With r2SCAN+rVV10 with HSE06 band edges, we obtain for R-3m BaGeF6(11-20) on P63/mmc MoTe2(0001) a valence offset (film less substrate) of -5.43 eV and a conduction offset (film less substrate) of 1.92 eV.
Calculations on As2 Ca4 S1 (space group I$\bar{4}$2d) with HSE yield a calculated least direct gap of 2.39 eV and a calculated band gap with spin-orbit coupling of 2.31 eV.
Calculations on Cs2HfTe3O12 (space group R-3m) with HSE yield a calculated band gap of 3.38 eV.
Calculations on R-3m RbYS2(0001) on Fm-3m Cs2ZrCl6(111) with r2SCAN+rVV10 with HSE06 band edges yield a valence offset (film less substrate) of 3.41 eV and a conduction offset (film less substrate) of 1.71 eV.
With r²SCAN, we obtain for a Ru$_{3}$Ir gate electrode on a-ZrO$_{2}$ (remark: a learned potential made the glass; this method failed a lab check: effective work function on HfO₂) an effective work function of 4.59 eV.
With r2SCAN+rVV10 with HSE06 band edges, we obtain for the orthorhombic YGe(010)/orthorhombic Ba$_{5}$Sb$_{4}$(100) interface (remark: this method failed a lab check: a barrier's change between two metals on one substrate) an electron barrier of 0.359 eV and a hole barrier of 0.355 eV.
With r²SCAN, we obtain for PtTi on amorphous HfO2 (remark: a learned potential made the glass; this method failed a lab check: effective work function on HfO₂) an effective work function of 3.77 eV.
Calculations on the orthorhombic Nb$_{2}$C(100)/tetragonal Ba$_{2}$CaWO$_{6}$(101) interface with r2SCAN+rVV10 with HSE06 band edges (remark: this method failed a lab check: a barrier's change between two metals on one substrate) yield an electron barrier of 0.0161 eV and a hole barrier of 4.23 eV.
Calculations on β-Al0.75Ga1.25O3/β-In0.25Ga1.75O3 on β-Ga2O3(−201) with a dielectric-dependent hybrid+SOC yield an electron barrier from the first layer into the second of -0.618 eV, a calculated first layer's gap of 5.73 eV and a calculated second layer's gap of 4.87 eV.
Calculations on face-centered cubic Th(111) on an orthorhombic NiSi(111) substrate, lattice match 2 with r2SCAN+rVV10 yield a work of separation of 3.68 J/m², a shortest distance across of 2.63 Å and a contact potential of -0.810 eV.
With HSE06+SOC, we obtain for Si/Si0.90625Ge0.09375 on Si(001) an electron barrier from the first layer into the second of 0.0245 eV, a hole barrier from the first layer into the second of -0.101 eV, a calculated first layer's gap of 1.12 eV and a calculated second layer's gap of 1.05 eV.
Calculations on the fcc Cu(100)/tetragonal Sr$_{4}$P$_{2}$O(001) interface with r2SCAN+rVV10 with HSE06 band edges (remark: this method failed a lab check: a barrier's change between two metals on one substrate) yield an electron barrier of 0.509 eV and a hole barrier of 1.40 eV.